Calculations on the (112̄0) surface plane of titanium nickel silicide Ti₂Ni₃Si₄ in P3̄m1, #164 (t_film = 5.7 Å) with DFT-r2SCAN yield a specific surface energy of 1.85 J m-2.
Calculations on a (001)-oriented intermetallic MoCo₈ surface in I4/mmm, #139 (t_film = 7.0 Å) with PET-OMat-S (machine-learned potential) yield a specific surface energy of 2.69 J m-2.